Computed values

transition-state theory on r2SCAN+rVV10 predicts that HfCl4 adsorbed on a full inhibitor layer of bis(dimethylamino)dimethylsilane (bound by SiMe2(NMe2)2 + H* → SiC4H12N* + C2H7N; 0.7 per nm²) on amorphous SiO₂ with a methylated surface, used as a model of SiOCH, having 2.8 Si-CH₃ and 1.4 OH per square nanometer (1.45 nm² slab cell, gas phase at 10 Pa) (remark: not checked against measurements; one patch of a glass that a learned potential made; the slab may have a lower form; with estimated vibrations) has a log10 of the fractional coverage of physisorbed or chemisorbed intact molecules in equilibrium with the gas at 250 °C, not counting reactions of -8.9.

r2SCAN+rVV10 predicts that the reaction phenol → OPh* + H* (by O-H scission) on amorphous Al₂O₃ surface bearing 7.2 OH groups per nm² (1.11 nm² supercell) (remark: this method missed its lab check on barriers; a lower path may exist; includes a surface proton's move; one patch of a glass that a learned potential made; the slab has a lower form) has an activation barrier relative to the adsorbed state of 0.80 eV.

ωB97M-V//ωB97X-D3(BJ) predicts that gaseous Ru(allyl)(CO)2⁻ (anion of: (allyl)dicarbonylruthenium) has a lowest-energy spin multiplicity of 1.

RPBE gives SiH₂ on bare NiSi(010), Miller indices referred to the Pnma cell with b as the short axis (undissociated, 0.89 molecules/nm²) (remark: not checked against measurements; the thin slab distorts; the surface is metastable, as it has a lower form; at best metastable, as a reacted form is lower in r2SCAN+rVV10; a bond of the surface opens) a binding energy to the surface (negative if bound) of -3.09 eV.

HSE06 (partly with r2SCAN force constants) + T-matrix and Boltzmann transport gives La_B in c-boron nitride (charge state 0, 1×10²⁰ defects per cm³) (remark: the same calculation in r2SCAN missed its lab check; from a small supercell, whose images affect the defect strongly) an average inverse phonon lifetime due to defects at 3 THz of 10 ns⁻¹, an average inverse phonon lifetime due to defects at 4 THz of 310 ns⁻¹, an average inverse phonon lifetime due to defects at 6 THz of 130 ns⁻¹, an average inverse phonon lifetime due to defects at 8 THz of 69 ns⁻¹, an average inverse phonon lifetime due to defects at 12 THz of 99 ns⁻¹ and an average inverse phonon lifetime due to defects at 16 THz of 140 ns⁻¹.

LAK on r2SCAN geometries predicts that a Zn atom (bonded to 5 O; 2.62 Å from the defect) at interstitial H (charge -1; as a hydroxyl; nearest metals Zn at 2.6 Å, In at 2.7 Å, In at 2.7 Å, Ga at 3.0 Å and Ga at 3.3 Å) in amorphous InGaZnO4 of low density (5.24 g/cm³) (remark: such values missed their lab check; a learned potential made the glass; metals trap two of the electrons, and in HSE06 such forms are almost never as stable as charge +1; includes a lasting rearrangement of the glass) has a ⁶⁷Zn quadrupolar coupling constant C_Q of -33.7 MHz.

r²SCAN gives an O atom (bonded to 2 In and 1 Ga; 2.81 Å from the defect) at an O vacancy holding two H (charge +2; as one H on metal and a hydroxyl; the missing O was bonded to 2 In, 1 Ga and 1 Zn; nearest metals In at 2.1 Å, Zn at 2.2 Å, In at 2.2 Å, Ga at 2.4 Å and Ga at 3.7 Å) in amorphous In-Ga-Zn oxide (In:Ga:Zn = 10:1:1) (remark: such values missed their lab check; a learned potential made the glass) a nuclear quadrupole coupling constant C_Q of ¹⁷O of 5.84 MHz and a quadrupole asymmetry parameter η of 0.09.

PBEsol on r2SCAN+rVV10 geometries predicts that a free-standing (101) slab of tetragonal (P42/nmc) HfO₂ with 5 cation layers (reference cell for hkl: 3.6 × 3.6 × 5.2 Å, adsorbate loading per face: 3 H₂O per 45 Å²) (remark: not checked against measurements; it may have no barrier to the lower form; sensitive to the arrangement of H; only metastable) has a magnitude of the vacuum-level offset between the two faces of 0.00 eV.

transition-state theory on rev-vdW-DF2//r2SCAN+rVV10 gives the reaction Ru(chd)(CO)3 → C9H7O3Ru* + H* (by C-H scission, on the surface's metal atoms; Ru(chd)(CO)3 = tricarbonyl(1,3-cyclohexadiene)ruthenium) at a full inhibitor layer of butylphosphonic acid (bound by BuPO3H2 → PC4H10O3* + ½ H2; 5.6 per nm²), less one molecule per cell, on clean (100)-oriented TiN surface (1.78 nm² slab cell, gas phase at 10 Pa) (remark: not checked against measurements; from a constrained structure, not a true saddle; the final products' energy is unknown; with estimated vibrations) a log10 of the site-normalized net reaction rate in s⁻¹ at 150 °C, with competing channels neglected of -41.1, a log10 of the site-normalized net reaction rate in s⁻¹ at 250 °C, with competing channels neglected of -33.6 and a log10 of the site-normalized net reaction rate in s⁻¹ at 350 °C, with competing channels neglected of -28.5.

scalar-relativistic CCSD(T) gives an isolated pair of neutral N and Mg atoms (lowest electronic state found, relative to the separate atoms) (remark: not checked against measurements; less sure, as one determinant describes the pair poorly) a V(r = 1.3 Å) of 7.153 eV.

harmonic transition-state theory on rev-vdW-DF2 gives the surface reaction MoNI₃(ads) → MoI₃(ads) + N(ads) on the Mo/N termination of β-Mo₂N(001) (remark: this method missed its lab check on barriers; the barrier may be far too high, as the path may not begin at the reactant's lowest pose; only an estimate, as no saddle converged) a base-10 logarithm of the per-site reverse rate constant in s⁻¹ at 300 °C and unit coverages of 7.6.

HSE predicts that wurtzite AlN with 8.33% In and 8.33% Y on the cation sublattice (0 GPa, Al₄₀In₄Y₄N₄₈ quasirandom supercell, single configuration) (remark: the same calculation in r2SCAN+rVV10 missed its lab check) has a thickness coupling coefficient kt² of 7.6 %.

PBE0-D3(BJ)//ωB97X-D3(BJ) predicts that the I-loss channel forming SiF₂⁻ in DEA to gaseous SiF₂I (remark: not checked against measurements) has a thermochemical reaction threshold ΔE(0 K) of 0.94 eV.

rev-vdW-DF2 gives cyclo[CH₂CH₂CH₂CHCH₂CH₂CHCH]* → cod* + H* on Cu(111) (cod: 1,5-cyclooctadiene) (remark: this method missed its lab check) an energy barrier for the surface reaction from the adsorbed initial state of 0.62 eV.

GGA-PBEsol predicts that Pd5CdAs (space group P4/mmm) (r2SCAN structure) has a Fermi velocity averaged over the Fermi surface of 6.72 ×10⁵ m/s.

optB88-vdW//rev-vdW-DF2 predicts that the reaction CH2OH* → HCHO* + H* on Mo(111) (remark: not checked against measurements) has a reaction energy relative to isolated adsorbed species, without coadsorbate interactions of -0.96 eV.